formula & symmetry & case & functional & lattice thermal conductivity (a) [W/(m K)] & lattice thermal conductivity (b) [W/(m K)] & lattice thermal conductivity (c) [W/(m K)] \\
\hline
IrLu6O12 & R-3 & at 600 K & r2SCAN meta-GGA & 2.1 & 2.1 & 2.5 \\
ZrCl4 & P2/c & at 300 K & r2SCAN+rVV10 & 0.50 & 0.51 & 1.0 \\